First-principles data

compound  space group  system  theory  closest lanthanum–arsenic distance, charge state +1 [angstrom]  off-center displacement of La (charge state +1) [angstrom]  closest lanthanum–arsenic distance, charge state 0 [angstrom]  off-center displacement of La (charge state 0) [angstrom]
InAl₃As₄  P-43m  La incorporated on the In sublattice, ordered phase of the alloy  r2SCAN meta-GGA  2.83  0.37  2.85  0.07